Calculated properties

The reaction [C2H3O2]* + Ru(acac)3 → acac* + [C2H3O2]Ru(acac)2 (Ru(acac)3 = tris(acetylacetonato)ruthenium) at a full inhibitor layer of acetic acid (bound by AcOH + OH* → C2H3O2* + H2O; 0.7 per nm²) on methylated a-SiO2 slab modeling SiOCH, bearing 2.8 Si-CH3 groups and 1.4 OH groups per nm² (lateral cell area: 1.45 nm²) was studied in HSE06-D3(BJ)//r²SCAN+rVV10 (remark: not checked against measurements; a higher saddle may lie on the way; an unconfirmed saddle; one patch of a glass that a learned potential made; the slab may have a lower form), where its transition-state energy (relative to the separated reactants) equals 1.41 eV. Within optB88-vdW//r²SCAN+rVV10, the reaction [CH3O3S]* + MoO2Cl2 → Cl* + [CH3O3S]MoO2Cl at a full inhibitor layer of methanesulfonic acid (bound by MeSO3H + NH2* → CH3SO3* + NH3; 3.4 per nm²), less one molecule per cell, on amorphous Si3N4 with surface densities of 4.3 NH2 and 4.3 NH per nm² (lateral cell area: 1.16 nm²) (remark: not checked against measurements; its edge-sharing tetrahedra may be unusually reactive; one patch of a glass that a learned potential made; the slab has a lower form) is found to have a transition-state energy (relative to the separated reactants) of 1.28 eV, an activation barrier (from the adsorbed state) of 2.39 eV, a reaction energy (from the separated reactants to the adsorbed products) of -0.26 eV and a reaction energy (from the separated reactants to the separated products) of 0.96 eV. Within optB88-vdW//r²SCAN+rVV10, the reaction Mo(CO)6 → Mo(CO)5* + CO at a full inhibitor layer of benzenethiol (bound by PhSH + OH* → C6H5S* + H2O; 2.7 per nm²), less one molecule per cell, on a-Al2O3 with an OH site density of 7.2 sites/nm² (lateral cell area: 1.11 nm²) (remark: not checked against measurements; one patch of a glass that a learned potential made; the slab has a lower form) is found to have a transition-state energy (relative to the separated reactants) of 0.68 eV, an activation barrier (from the adsorbed state) of 1.50 eV, a reaction energy (from the separated reactants to the adsorbed products) of 0.37 eV and a reaction energy (from the separated reactants to the separated products) of 0.47 eV. The reaction [C2H3O2]* + Mo(MeCp)(CO)2(NO) → [C2H3O2]Mo(MeCp)(CO)(NO)* + CO (Mo(MeCp)(CO)2(NO) = dicarbonyl(methylcyclopentadienyl)(nitrosyl)molybdenum) at a full inhibitor layer of acetic acid (bound by AcOH → C2H3O2* + ½ H2; 5.6 per nm²) on bare TiN(100) surface (lateral cell area: 1.78 nm²) was studied in optB88-vdW//r²SCAN+rVV10 (remark: not checked against measurements; a higher saddle may lie on the way; an unconfirmed saddle; other bonds change too), where its transition-state energy (relative to the separated reactants) equals 1.64 eV and its activation barrier (from the adsorbed state) equals 2.25 eV. The reaction Mo(C6H6)2 → Mo(C6H6)* + C6H6* at a full inhibitor layer of acetic acid (bound by AcOH → C2H3O2* + ½ H2; 7.4 per nm²), less one molecule per cell, on bare W(110) (1.48 nm² cell) was studied in optB88-vdW//r²SCAN+rVV10 (remark: not checked against measurements; a lower path may exist; a structure isn't fully relaxed; a surface atom is drawn up, over an unknown barrier; from a constrained structure, not a true saddle; the inhibitors move aside, over an unknown barrier), where its transition-state energy (relative to the separated reactants) equals 7.91 eV and its shift of the transition-state energy by the inhibitor (inhibited less uninhibited surface, each at its best site) equals 10.68 eV. Within r²SCAN+rVV10, the reaction [C2H5O]* + Ru(EtCp)2 → EtCp* + [C2H5O]Ru(EtCp) (Ru(EtCp)2 = bis(ethylcyclopentadienyl)ruthenium) at a full inhibitor layer of ethanol (bound by EtOH → C2H5O* + ½ H2; 5.7 per nm²) on bare Ru(0001) (1.57 nm² cell) (remark: not checked against measurements; from a constrained structure, not a true saddle; the top may be a constrained point on the way into the layer) is found to have a transition-state energy (relative to the separated reactants) of 2.29 eV. Within ωB97M-V//r²SCAN+rVV10, the reaction O-H* + HfCp(NMe2)3 → O-Hf(C5H5)(NMe2)2* + HNMe2 (HfCp(NMe2)3 = (cyclopentadienyl)tris(dimethylamido)hafnium) at a full inhibitor layer of isopropanol (bound by iPrOH + OH* → C3H7O* + H2O; 5.0 per nm²), less one molecule per cell, on a-HfO2 with an OH site density of 6.7 sites/nm² (lateral cell area: 1.19 nm²) (remark: not checked against measurements; from a constrained structure, not a true saddle; one patch of a glass that a learned potential made) is found to have a transition-state energy (relative to the separated reactants) of 3.45 eV, an activation barrier (from the adsorbed state) of 4.26 eV and a shift of the transition-state energy by the inhibitor (inhibited less uninhibited surface, each at its best site) of 5.26 eV. The reaction Si-CH3 + NH3 → Si-NH2 + CH4 of one molecule with one Si-CH3 bond in amorphous SiCN:H dielectric whose H atomic fraction is 39% (represented by Si36N22C28H54) (1.87 Å bond selected for a low-energy activated complex, first shell of 2 N and 2 C for the attacked Si, 3 H and 1 Si for the leaving C, Si–C–neighbor angles 109°, 110°, 114°) was studied in PBE0-D3(BJ) on r²SCAN+rVV10 geometries (remark: barely checked against measurements; the glass is a bond-switching model; probably about 0.2 eV too low, to judge by coupled cluster on molecules), where its transition-state energy (relative to the free gas and the empty glass) equals 1.57 eV and its activation barrier (from the molecule's lowest state beside the bond) equals 1.88 eV. Within HSE06-D3(BJ)//r²SCAN+rVV10, the reaction Ru(tmm)(CO)3 → Ru(tmm)(CO)2* + CO (Ru(tmm)(CO)3 = tricarbonyl(trimethylenemethane)ruthenium) at a full inhibitor layer of trimethoxy(propyl)silane (bound by Si(nPr)(OMe)3 + H* → SiC5H13O2* + CH4O; 2.0 per nm²) on a-TiO2 with an OH site density of 4.1 sites/nm² (lateral cell area: 1.46 nm²) (remark: not checked against measurements; one patch of a glass that a learned potential made) is found to have a transition-state energy (relative to the separated reactants) of 1.25 eV, an activation barrier (from the adsorbed state) of 1.95 eV, a shift of the transition-state energy by the inhibitor (inhibited less uninhibited surface, each at its best site) of 0.45 eV, a reaction energy (from the separated reactants to the adsorbed products) of 0.77 eV and a reaction energy (from the separated reactants to the separated products) of 1.02 eV. The reaction [O]* + MoO2Cl2 → Cl* + [O]MoO2Cl* at a full inhibitor layer of pivalic acid (bound by tBuCOOH → C5H9O* + O* + ½ H2; 2.6 per nm²) on bare Mo(110) slab (lateral cell area: 1.54 nm²) was studied in r²SCAN+rVV10 (remark: not checked against measurements; the top may be a constrained point on the way into the layer), where its transition-state energy (relative to the separated reactants) equals -0.33 eV. Within PBE0-D3(BJ) on r²SCAN+rVV10 geometries, the reaction Si-Si + H2 → Si-H + H-Si of one molecule with one Si-Si bond in H12Si108 model of a-Si:H with 10% H (for one 2.44 Å bond taken as typical, between an attacked Si with 4 Si nearest neighbours and a leaving Si with 4, at 99°, 107° and 132° to the bond) (remark: barely checked against measurements; a learned potential made the glass; other bonds change too; some cells of the glass have a lower form; probably about 0.2 eV too low, to judge by coupled cluster on molecules; the highest of 4 saddles) is found to have a transition-state energy (relative to the free gas and the empty glass) of 2.44 eV. Within optB88-vdW//r²SCAN+rVV10, the reaction HfCp(NMe2)3 → Hf(C5H5)(NMe2)2* + NMe2* (HfCp(NMe2)3 = (cyclopentadienyl)tris(dimethylamido)hafnium) at a full inhibitor layer of ethanol (bound by EtOH → C2H5O* + ½ H2; 4.7 per nm²) on bare Cu(111) slab (lateral cell area: 1.48 nm²) (remark: not checked against measurements; a surface atom is drawn up, over an unknown barrier; an unconfirmed saddle; includes a rearrangement of the surface; the inhibitors move aside, over an unknown barrier) is found to have a transition-state energy (relative to the separated reactants) of 0.34 eV, an activation barrier (from the adsorbed state) of 1.12 eV and a shift of the transition-state energy by the inhibitor (inhibited less uninhibited surface, each at its best site) of 0.73 eV.